First-principles data

| formula | space group | theory | cell volume per atom [Å^3/atom] |
|---|---|---|---|
| NiAsO4 | I41md | r2SCAN | 9.2 |
| CdI2-type hafnium(IV) sulfide | - | r2SCAN+rVV10 | 22.3 |
| Fe5AlSi4 | C2/m | r2SCAN | 10.3 |
| GaMnNi₂ | P4/mmm | r2SCAN | 12.1 |
| BiInBa | Pnma | r2SCAN+rVV10 | 35.9 |
| AlAgP₂S₆ | C2 | r2SCAN+D4 | 20.4 |
| V₃ZrO₉ | Cc | r2SCAN+U | 13.8 |
| HoZrAl4 | F-43m | r2SCAN | 18.6 |
| AlHf₂ | I4/mcm | r2SCAN | 20.2 |
| GaZrGe | Cmcm | r2SCAN | 18.2 |
| Sr3Al2As4 | C2/c | r2SCAN+rVV10 | 26.6 |
| Ca2Ag2Zn | Immm | r2SCAN | 23.6 |
| BaHg | Pm-3m | r2SCAN | 36.1 |
| ZnHfF6 | Fm-3m | r2SCAN+rVV10 | 16.1 |
| Mn₈Sr₁₆O₂₉ | P1 | r2SCAN+U | 13.8 |
| CdBeSe2 | Pna21 | r2SCAN+rVV10 | 21.9 |